Computed values

rev-vdW-DF2 run on H2O2* → 2 OH* on Cl-precovered Rh(111) (6.0 Cl/nm²), simulation cell of 1.01 nm² in the surface plane (remark: this method missed its lab check on clean surfaces' barriers; the saddle has no imaginary mode on a rigid slab; any barrier to entering the layer is left out; the saddle is mainly another motion than the bond's breaking) finished: energy of the activated complex relative to the reactant in the gas phase = -0.56 eV
HSE06 run on rutile TiO2 (P42/mnm), Os on Ti's site, charge +1, spin 3/2, about D2h symmetry, nucleus: Ti with 6 O at 1.93 to 2.00 Å, 3.59 Å from the atom with the most spin, mean of 4 alike finished: Voronoi spin population of the atom = 0.012 electrons, net s-electron spin within the atom's projector augmented-wave sphere = 0.001 electrons, l = 1 component of the spin population in the atom's PAW sphere = 0.001 electrons, Nd↑ − Nd↓ in the atom's PAW sphere = 0.011 electrons
DD-PBE0 on HSE06 geometries run on gallium nitride, complex of a Fe substitutional on Ga and interstitial Li, charge 0, spin 2, about Cs symmetry, nucleus: Ga with 4 N at 1.91 to 1.96 Å, 3.15 Å from the atom with the most spin, mean of 2 alike finished: ⁶⁹Ga quadrupolar coupling constant CQ = -8.41 MHz, Voronoi spin population of the atom = 0.008 electrons
r2SCAN+rVV10 with HSE06 band edges run on As2Se3 (C2/m), interstitial Pd, in the growth that favours it most, with chemical potentials relative to the elements of -0.9 eV for Pd (remark: a lower state may be missing; not checked against measurements) finished: E_f(q = +2, EF = E_VBM) = 0.72 eV, E_f(q = +1, EF = E_VBM) = 0.99 eV, E_f(q = 0, EF = E_VBM) = 1.25 eV, formation energy with the Fermi level at midgap = 1.25 eV
HSE06 ΔSCF on r2SCAN+rVV10 geometries run on adsorbate-free wurtzite-type ZnO(10-10), Cl atom (in Cl2Ti; bonded to Ti, and to Zn of the surface) of the adsorbed product of the step TiCl3* → TiCl2* + Cl* (earlier: TiCl4 dissociates at its bond to Cl), adsorbate coverage of 0.75 per nm² (remark: not checked against measurements; the product may have lower forms) finished: Cl 2p3/2 BE shift (reference: Cl attached to Ti in TiCl4 vapor) = -2.21 eV
ωB97M-V/SMD//B3LYP-D4 run on Si-Si oxidation in the SiH(SiH3)2-SiH3 silicon cluster model by H2O2(aq), with 4 extra water molecules treated explicitly, 1 mol L⁻¹ etchant, oxidation via a multistep mechanism (remark: this method missed its lab check; no saddle was found, so a constrained structure stands in for it) finished: ΔG of TS1 for Si-O bond formation at 25 °C with respect to the separate reactants = 105.6 kJ mol⁻¹
HISS run on La_Al near the a-Al2O3/a-InGa3Zn2O8 interface, 0.4 Å into the amorphous InGa3Zn2O8 from interface 1, at a site bonded to 5 O, Fermi level at the VBM of amorphous InGa3Zn2O8, against double hcp La and fcc Al (remark: one site in one model; a hybrid's energy for a metal is a doubtful reference; not checked against measurements) finished: defect formation energy E_f for q = +1 = 0.31 eV
DD-PBE0 on HSE06 geometries run on zincblende Si0.5Ge0.5, interstitial Zn, an ordered alloy, charge +1, spin 1/2, about Td symmetry, nucleus: Ge with 4 Si at 2.40 to 2.47 Å and 1 Zn at 2.83 Å, 2.83 Å from the atom with the most spin, mean of 6 alike finished: Voronoi spin population of the atom = 0.014 electrons
PBE0-D3(BJ)//ωB97X-D3(BJ) run on reactant complex of the gas-phase ligand exchange WOF4 + Al(N(CH3)2)3 → WO(N(CH3)2)F3 + Al(N(CH3)2)2F, spin-zero state (remark: not checked against measurements) finished: ΔH_298 with respect to the isolated reactants = -132.2 kJ mol⁻¹
r2SCAN on HSE06 geometries run on cassiterite (tin dioxide), Cd substitutional on Sn, charge +1, spin 3/2, about C1 symmetry, nucleus: Sn with 6 O at 2.06 to 2.07 Å, 3.92 Å from the atom with the most spin, mean of 2 alike finished: Voronoi spin population of the atom = -0.002 electrons
r2SCAN+rVV10 run on La2Si2O7 with an amorphous structure, one H2O molecule (remark: not checked against measurements; a learned potential made the glass; for the intact gas, which may also react with the glass; in some cells what the saddle joins is unconfirmed, or the barrier is only a lower bound for its path, or a lower path may be missing) finished: median permeation barrier over 5 cells (highest point on the lowest-barrier path through the glass, relative to the free gas) = 0.74 eV, zero-point-corrected permeation barrier (maximum along the most favorable pathway through the glass, referenced to the isolated gas-phase species, median of 5 simulation cells) = 0.83 eV
r2SCAN+rVV10 run on supported Al_3 cluster on bare TiC(100), most stable structure that is 3D or stands on the surface finished: min. d(Al–Al), intracluster = 2.57 Å, distance to the nearest surface C atom = 1.95 Å, qB(cluster) = 1.38 e, ms of the cluster (Hirshfeld, net) = 0.0 μB, adhesion energy relative to the free cluster frozen in its supported geometry (positive = bound) = 5.01 eV
r2SCAN run on amorphous ternary oxide containing indium and zinc in a mole ratio of 2 to 1, O atom (bonded to 2 In and 1 Zn; 2.10 Å from the defect) at interstitial H (charge -1; as a hydroxyl; nearest metals Zn at 2.4 Å, Zn at 2.5 Å, Zn at 2.5 Å, Zn at 2.6 Å and In at 3.0 Å) (remark: such values missed their lab check; a learned potential made the glass; it may ionize in a larger cell; metals trap two of the electrons, and in HSE06 such forms are almost never as stable as charge +1) finished: NQCC C_Q for ¹⁷O = 4.24 MHz, quadrupole asymmetry parameter η = 0.59
RPBE+D4 run on diffusion of the interstitial C along the coincidence interface of Al3Sc(111) with two sheets of graphene, matched at 3:16 surface cells, rotated by 30°, graphene strained by 1.8% and 1.8% (remark: the same calculation in r2SCAN missed its lab check; an idealized interface) finished: [10-1] migration barrier = 1.42 eV, [-12-1] migration barrier = 1.42 eV, minimum migration barrier over directions, relative to the bulk value = -0.45 eV, migration barrier in the easiest direction minus the bulk's, plus the segregation energy = -1.04 eV
transition-state theory with Eckart tunneling on PW6B95-D3(BJ)//ωB97X-D3(BJ) run on reaction of SiH(CH3)3 with CH3SH to form SiH(CH3)2(SCH3) and CH4 in the gas phase (remark: the same calculation in ωB97M-V missed its lab check on rates) finished: log10 of the high-pressure-limit rate constant (cm³ molecule⁻¹ s⁻¹) at 100 °C = -43.6, log10 of the high-pressure-limit rate constant (cm³ molecule⁻¹ s⁻¹) at 200 °C = -37.5, log10 of the high-pressure-limit rate constant (cm³ molecule⁻¹ s⁻¹) at 300 °C = -33.4, log10 of the high-pressure-limit rate constant (cm³ molecule⁻¹ s⁻¹) at 400 °C = -30.5
r2SCAN+rVV10 run on single Co atom adsorbed on a pseudomorphic Nb bilayer on Ta(110) (remark: functionals disagree on its spin; the added element's arrangement is assumed) finished: shortest distance to an Nb atom at the transition state of the lowest-barrier hop = 2.43 Å, adatom height at the transition state of the easiest hop, relative to the clean surface's outermost atom = 1.86 Å, net atomic charge from Bader analysis at the saddle of the easiest hop = -0.46 e, unsigned Hirshfeld spin moment of the adatom in the transition state for the easiest hop = 1.90 μB
HSE06 run on α-alumina, complex of a Ca substitutional on Al and a Ge substitutional on Al, charge +2, spin 1, about C1 symmetry, nucleus: Al with 6 O at 1.80 to 2.15 Å, 5.86 Å from the atom with the most spin (remark: the isotropic part lacks core polarization) finished: smallest-magnitude principal value of the ²⁷Al hyperfine tensor = -11.7 MHz, ²⁷Al principal hyperfine constant Aii (middle in magnitude) = -12.4 MHz, ²⁷Al principal hyperfine constant Aii (largest in magnitude) = -12.7 MHz
r2SCAN run on amorphous ternary oxide containing indium and zinc in a mole ratio of 1 to 5, O atom (bonded to 3 Zn; to 4 Zn without the defect; 1.71 Å from the defect) at an O vacancy holding two H (charge +2; as one H on metal and a hydroxyl; the missing O was bonded to 4 Zn; nearest metals Zn at 1.9 Å, Zn at 2.0 Å, Zn at 2.2 Å, Zn at 2.4 Å and Zn at 2.7 Å) (remark: such values missed their lab check; a learned potential made the glass) finished: NQCC C_Q for ¹⁷O = 3.98 MHz, quadrupole asymmetry parameter η = 0.23
PBEsol run on β-Si3N4(0001) with NH2 and NH coverages of 6.0 and 6.0 nm⁻², band of the Si-Cl stretch of Cl bonded to Si (one mode per cell) at the reacting site after the step N-H* + SiMe3Cl → N-SiMe2Cl* + CH4, lateral cell size 1.5 nm² (remark: not checked against measurements; the product may have lower forms; less sure, as it couples to atoms that were held) finished: surface-normal component of the infrared intensity per cell = 9.6 km/mol
HSE06 run on Ge dangling bond (backed by two Ge and one Si) with added F near the interface of SiO2 on relaxed Si0.25Ge0.75(001), z = 0.5 Å into Si0.25Ge0.75, with z = 0 at interface 2 (remark: one site in one model; the site was built around H, so may be tight; a lower structure may be missing; not checked against measurements) finished: binding energy of F relative to a free F atom (positive if bound), charge state 0 before and after binding = 4.64 eV, F binding energy Eb (free-atom reference, EF at the Si0.25Ge0.75 VBM, positive = bound) = 4.64 eV, E_bind(F) (isolated-atom reference, exothermic positive, EF at midgap of Si0.25Ge0.75) = 4.56 eV, energy cost of removing the bound F as a free atom with EF at the conduction band edge of Si0.25Ge0.75 = 4.15 eV
PBE0-D3(BJ) on r2SCAN+rVV10 geometries run on hydrogenated silicon-rich silicon nitride (SRN, a-SiN:H, H atomic fraction 13%) represented by Si52N56H16, reaction Si-N + HBr → Si-Br + H-N of one molecule with one Si-N bond, at one 1.74 Å bond picked for a low transition state and for a low product, with the attacked Si bonded to 2 N and 2 Si, and the leaving N to 1 H and 2 Si at angles of 113° and 138° to the bond (remark: the glass is a bond-switching model) finished: calculated Γ-point band gap of the cell before the molecule is introduced = 4.08 eV, calculated Γ-point band gap of the supercell in the pre-reaction complex = 4.09 eV
PBEsol on rescaled r2SCAN geometries run on tungsten disilicide (I4/mmm, no. 139), free-standing wire, 2.04 nm across and running along [100],, 78 atoms/cell, cell formula W26Si52 (remark: functionals differ widely on its moments; its moments gain little, and may vanish with more k-points) finished: maximum atomic magnetic moment = 0.00 μB
PBEsol on HSE06 geometries run on aluminum nitride, complex of a C substitutional on N and a Ca substitutional on Al, charge -1, spin 1/2, about C3v symmetry, nucleus: Al with 4 N at 1.90 to 1.93 Å, 2.67 Å from the atom with the most spin finished: ²⁷Al quadrupolar coupling constant = 3.86 MHz, Voronoi spin population of the atom = 0.013 electrons
r2SCAN+rVV10 run on (0001) surface of α-quartz SiO2 bearing 9.7 geminal silanols per nm², band of the O-H stretch of hydrogen-bonded OH bonded to Si (the lower in wavenumber of 2 such; 4 modes per cell) at the reacting site before the step O-H* + HfCl4 → O-HfCl3* + HCl, lateral cell size 1.4 nm² finished: average bond length for the stretching mode = 0.979 Å, Cartesian spring constant between the bonded atoms along the internuclear axis = 41.3 eV/Å², H···O hydrogen bond distance = 1.80 Å